DFT results

1. In3GaAsSb3 [R3m]: PET-OMat-S (machine-learned potential) softest optical mode frequency at q = 0 (negative if unstable) 25.82 1/cm
2. MoVTe4 [P-3m1, no. 164], +2% isotropic strain within the (0001) plane: rev-vdW-DF2 D(E) averaged from about 0.4 eV below to about 0.4 eV above EF 0.345 states/eV per atom, spin polarisation of the electronic states near the Fermi level -19.86 %, largest on-site spin moment 0.861 μB, strain energy 8.068 meV per atom, avg. in-plane stress (+ = tension) 2.516 GPa
3. Y2Zn2Cd [P4/mbm], on the lattice of Y2Zn2In: PET-OMAD-S (machine-learned potential) elastic constant C44 42.40 GPa, Poisson's ratio (Voigt–Reuss–Hill average) 0.295, aggregate compressional wave velocity VP 4.010 km s⁻¹, aggregate shear-wave velocity VS 2.161 km s⁻¹, elastic Debye temperature θD 256.7 K
4. Zr2N2Te [Immm], +2% biaxial strain in the (001) plane: r2SCAN strong optical absorption onset E_onset at 10 μm⁻¹ 2.536 eV, reflectivity at 589 nm 32.26 %, index of refraction at 589 nm 3.626, extinction coefficient k at 589 nm 0.107, index of refraction at 193 nm 2.164, extinction coefficient k at 193 nm 1.490